Calculated properties

## 4H-SiC [P63mc], Mg on Si's site next to vanadium (V, which isn't a vacancy) on Si's site, 4H polytype, charge +1, spin 1, on the hexagonal site of Si and the quasi-cubic site of Si, about Cs symmetry, nucleus: Si with 4 C at 1.84 to 1.88 Å, 1.84 Å from the atom with the most spin, mean of 2 alike
DD-PBE0 on HSE06 geometries results
remark: the isotropic part lacks core polarization
²⁹Si a_iso: 12.4 MHz
²⁹Si anisotropic HFCC A_aniso (A∥ = A_iso + 2A_aniso): 0.25 MHz